1. GaLiSiO4 (Pna2_1): r²SCAN lithium electric field gradient (Vzz) 0.107 ×10²¹ V/m², Li quadrupolar asymmetry parameter ηQ 0.72, absolute value of the nuclear quadrupole coupling constant of lithium 0.103 MHz, highest Li NQR frequency 0.056 MHz, gallium electric field gradient (Vzz) -1.24 ×10²¹ V/m², Ga quadrupolar asymmetry parameter ηQ 0.81
2. In2CuF8 (C2/m): r2SCAN+U copper electric field gradient (Vzz) 25.8 ×10²¹ V/m², Cu quadrupolar asymmetry parameter ηQ 0.21, absolute value of the nuclear quadrupole coupling constant of copper 137 MHz, highest Cu NQR frequency 69.1 MHz, indium electric field gradient (Vzz) -6.28 ×10²¹ V/m², In quadrupolar asymmetry parameter ηQ 0.79
3. NaPa2Cl11 (Ibam): r2SCAN+rVV10 sodium electric field gradient (Vzz) 1.14 ×10²¹ V/m², Na quadrupolar asymmetry parameter ηQ 0.80, absolute value of the nuclear quadrupole coupling constant of sodium 2.87 MHz, highest Na NQR frequency 1.58 MHz, protactinium electric field gradient (Vzz) 20.3 ×10²¹ V/m², Pa quadrupolar asymmetry parameter ηQ 0.19
4. Gd2Re2Si2B (C2/m): r²SCAN gadolinium electric field gradient (Vzz) -2.32 ×10²¹ V/m², Gd quadrupolar asymmetry parameter ηQ 0.74, absolute value of the nuclear quadrupole coupling constant of gadolinium 71.2 MHz, highest Gd NQR frequency 38.7 MHz, rhenium electric field gradient (Vzz) -7.97 ×10²¹ V/m², Re quadrupolar asymmetry parameter ηQ 0.06
5. Pd3TaMg2Sb3 (Cc): r²SCAN tantalum electric field gradient (Vzz) -3.04 ×10²¹ V/m², Ta quadrupolar asymmetry parameter ηQ 0.19, absolute value of the nuclear quadrupole coupling constant of tantalum 233 MHz, highest Ta NQR frequency 49.8 MHz
6. SnPd2Sc2 (R-3m): r²SCAN scandium electric field gradient (Vzz) 0.61 ×10²¹ V/m², Sc quadrupolar asymmetry parameter ηQ 0.00, absolute value of the nuclear quadrupole coupling constant of scandium 3.25 MHz, highest Sc NQR frequency 0.696 MHz, palladium electric field gradient (Vzz) -4.55 ×10²¹ V/m², Pd quadrupolar asymmetry parameter ηQ 0.00
7. Cu2CaF12 (P-4m2): r2SCAN+rVV10 calcium electric field gradient (Vzz) -0.37 ×10²¹ V/m², Ca quadrupolar asymmetry parameter ηQ 0.00, absolute value of the nuclear quadrupole coupling constant of calcium 0.362 MHz, highest Ca NQR frequency 0.077 MHz, copper electric field gradient (Vzz) 1.05 ×10²¹ V/m², Cu quadrupolar asymmetry parameter ηQ 0.31
8. Ca2Pd7ZnP3 (I-4m2): r²SCAN calcium electric field gradient (Vzz) 0.83 ×10²¹ V/m², Ca quadrupolar asymmetry parameter ηQ 0.74, absolute value of the nuclear quadrupole coupling constant of calcium 0.819 MHz, highest Ca NQR frequency 0.165 MHz, zinc electric field gradient (Vzz) 0.26 ×10²¹ V/m², Zn quadrupolar asymmetry parameter ηQ 0.00
9. MnFe5 (Amm2): r²SCAN manganese electric field gradient (Vzz) 3.15 ×10²¹ V/m², Mn quadrupolar asymmetry parameter ηQ 0.57, absolute value of the nuclear quadrupole coupling constant of manganese 25.2 MHz, highest Mn NQR frequency 7.15 MHz
10. BiSrBa3O6 (R-3): r²SCAN barium electric field gradient (Vzz) -7.95 ×10²¹ V/m², Ba quadrupolar asymmetry parameter ηQ 0.83, absolute value of the nuclear quadrupole coupling constant of barium 45.4 MHz, highest Ba NQR frequency 25.1 MHz, strontium electric field gradient (Vzz) -10.5 ×10²¹ V/m², Sr quadrupolar asymmetry parameter ηQ 0.00
11. TiVZn6 (P-6m2): r²SCAN titanium electric field gradient (Vzz) 3.08 ×10²¹ V/m², Ti quadrupolar asymmetry parameter ηQ 0.09, absolute value of the nuclear quadrupole coupling constant of titanium 18.4 MHz, highest Ti NQR frequency 3.93 MHz, vanadium electric field gradient (Vzz) 0.48 ×10²¹ V/m², V quadrupolar asymmetry parameter ηQ 0.03
12. FeP2O7 (P2_1/c): r2SCAN+U iron electric field gradient (Vzz) 1.05 ×10²¹ V/m², Fe quadrupolar asymmetry parameter ηQ 0.39
13. RuY3O6 (R-3): r²SCAN yttrium electric field gradient (Vzz) -3.56 ×10²¹ V/m², Y quadrupolar asymmetry parameter ηQ 0.85
14. Au2KCs3H6 (P-3m1): r2SCAN+rVV10 potassium electric field gradient (Vzz) 1.06 ×10²¹ V/m², K quadrupolar asymmetry parameter ηQ 0.00, absolute value of the nuclear quadrupole coupling constant of potassium 1.54 MHz, highest K NQR frequency 0.772 MHz, hydrogen electric field gradient (Vzz) 0.92 ×10²¹ V/m², H quadrupolar asymmetry parameter ηQ 0.17
15. Pd6La2SbP (Pmmn): r²SCAN lanthanum electric field gradient (Vzz) 3.98 ×10²¹ V/m², La quadrupolar asymmetry parameter ηQ 0.03, absolute value of the nuclear quadrupole coupling constant of lanthanum 19.8 MHz, highest La NQR frequency 4.25 MHz, antimony electric field gradient (Vzz) -6.32 ×10²¹ V/m², Sb quadrupolar asymmetry parameter ηQ 0.98
16. TcCu2TlCl8 (P-1): r2SCAN+U+rVV10 thallium electric field gradient (Vzz) -12.2 ×10²¹ V/m², Tl quadrupolar asymmetry parameter ηQ 0.20, copper electric field gradient (Vzz) -6.32 ×10²¹ V/m², Cu quadrupolar asymmetry parameter ηQ 0.38, absolute value of the nuclear quadrupole coupling constant of copper 33.6 MHz, highest Cu NQR frequency 17.2 MHz
17. SnInAgSe3 (Cmcm): r2SCAN+rVV10 silver electric field gradient (Vzz) -14.8 ×10²¹ V/m², Ag quadrupolar asymmetry parameter ηQ 0.08, indium electric field gradient (Vzz) 11.4 ×10²¹ V/m², In quadrupolar asymmetry parameter ηQ 0.11, absolute value of the nuclear quadrupole coupling constant of indium 213 MHz, highest In NQR frequency 35.5 MHz
18. PdCuLiF6 (Pc): r2SCAN+U lithium electric field gradient (Vzz) 0.122 ×10²¹ V/m², Li quadrupolar asymmetry parameter ηQ 0.60, absolute value of the nuclear quadrupole coupling constant of lithium 0.118 MHz, highest Li NQR frequency 0.062 MHz, copper electric field gradient (Vzz) -24.4 ×10²¹ V/m², Cu quadrupolar asymmetry parameter ηQ 0.20
19. Zn5CuNi4 (P4/mmm): r²SCAN copper electric field gradient (Vzz) 1.57 ×10²¹ V/m², Cu quadrupolar asymmetry parameter ηQ 0.00, absolute value of the nuclear quadrupole coupling constant of copper 8.36 MHz, highest Cu NQR frequency 4.18 MHz
20. IrFeYO6 (P-31c): r2SCAN+U yttrium electric field gradient (Vzz) 6.12 ×10²¹ V/m², Y quadrupolar asymmetry parameter ηQ 0.00, iron electric field gradient (Vzz) 1.80 ×10²¹ V/m², Fe quadrupolar asymmetry parameter ηQ 0.00, oxygen electric field gradient (Vzz) 9.16 ×10²¹ V/m², O quadrupolar asymmetry parameter ηQ 0.45
21. CrCuKCl6 (C2): r2SCAN+U+rVV10 potassium electric field gradient (Vzz) -1.36 ×10²¹ V/m², K quadrupolar asymmetry parameter ηQ 0.03, absolute value of the nuclear quadrupole coupling constant of potassium 1.98 MHz, highest K NQR frequency 0.989 MHz, copper electric field gradient (Vzz) -18.7 ×10²¹ V/m², Cu quadrupolar asymmetry parameter ηQ 0.02
22. SnV8 (I4/mmm): r²SCAN tin electric field gradient (Vzz) 8.32 ×10²¹ V/m², Sn quadrupolar asymmetry parameter ηQ 0.03
23. ordered Mg0.5Zn0.5Pd3 (P4/mmm): r²SCAN magnesium electric field gradient (Vzz) -0.07 ×10²¹ V/m², Mg quadrupolar asymmetry parameter ηQ 0.00, absolute value of the nuclear quadrupole coupling constant of magnesium 0.355 MHz, highest Mg NQR frequency 0.107 MHz, zinc electric field gradient (Vzz) 0.17 ×10²¹ V/m², Zn quadrupolar asymmetry parameter ηQ 0.00
24. Zn4Au3MgY2 (P-4m2): r²SCAN yttrium electric field gradient (Vzz) 6.25 ×10²¹ V/m², Y quadrupolar asymmetry parameter ηQ 0.44, magnesium electric field gradient (Vzz) -0.44 ×10²¹ V/m², Mg quadrupolar asymmetry parameter ηQ 0.00, absolute value of the nuclear quadrupole coupling constant of magnesium 2.14 MHz, highest Mg NQR frequency 0.642 MHz
25. CuCoZrSi2 (I-4m2): r²SCAN zirconium electric field gradient (Vzz) 1.61 ×10²¹ V/m², Zr quadrupolar asymmetry parameter ηQ 0.00, absolute value of the nuclear quadrupole coupling constant of zirconium 6.84 MHz, highest Zr NQR frequency 2.05 MHz, cobalt electric field gradient (Vzz) -2.52 ×10²¹ V/m², Co quadrupolar asymmetry parameter ηQ 0.00
26. Al4Ga2Ba (Cmmm): r²SCAN barium electric field gradient (Vzz) -0.64 ×10²¹ V/m², Ba quadrupolar asymmetry parameter ηQ 0.80, absolute value of the nuclear quadrupole coupling constant of barium 3.65 MHz, highest Ba NQR frequency 2.01 MHz, gallium electric field gradient (Vzz) 5.05 ×10²¹ V/m², Ga quadrupolar asymmetry parameter ηQ 0.02
27. BaMo2O16P4 (P2_1/c): r2SCAN+U barium electric field gradient (Vzz) -18.8 ×10²¹ V/m², Ba quadrupolar asymmetry parameter ηQ 0.92, absolute value of the nuclear quadrupole coupling constant of barium 107 MHz, highest Ba NQR frequency 60.7 MHz, molybdenum electric field gradient (Vzz) 4.48 ×10²¹ V/m², Mo quadrupolar asymmetry parameter ηQ 0.85
28. Zn3Pt2Sr2 (C2/m): r²SCAN strontium electric field gradient (Vzz) -8.23 ×10²¹ V/m², Sr quadrupolar asymmetry parameter ηQ 0.40, absolute value of the nuclear quadrupole coupling constant of strontium 60.7 MHz, highest Sr NQR frequency 9.99 MHz
29. Zr2FeNaF11 (C2/m): r2SCAN+U zirconium electric field gradient (Vzz) 6.62 ×10²¹ V/m², Zr quadrupolar asymmetry parameter ηQ 0.33, absolute value of the nuclear quadrupole coupling constant of zirconium 28.2 MHz, highest Zr NQR frequency 8.27 MHz
30. Ga3MnZr3Ge2 (P-62m): r²SCAN zirconium electric field gradient (Vzz) 2.36 ×10²¹ V/m², Zr quadrupolar asymmetry parameter ηQ 0.59, absolute value of the nuclear quadrupole coupling constant of zirconium 10.0 MHz, highest Zr NQR frequency 2.84 MHz, manganese electric field gradient (Vzz) 1.69 ×10²¹ V/m², Mn quadrupolar asymmetry parameter ηQ 0.19
31. CaZnO2 (Pna21): r²SCAN calcium electric field gradient (Vzz) 2.17 ×10²¹ V/m², Ca quadrupolar asymmetry parameter ηQ 0.17, absolute value of the nuclear quadrupole coupling constant of calcium 2.14 MHz, highest Ca NQR frequency 0.458 MHz, zinc electric field gradient (Vzz) -2.12 ×10²¹ V/m², Zn quadrupolar asymmetry parameter ηQ 0.64
32. Rh2Mo (Pnma): r²SCAN molybdenum electric field gradient (Vzz) 1.20 ×10²¹ V/m², Mo quadrupolar asymmetry parameter ηQ 0.94, absolute value of the nuclear quadrupole coupling constant of molybdenum 0.637 MHz, highest Mo NQR frequency 0.170 MHz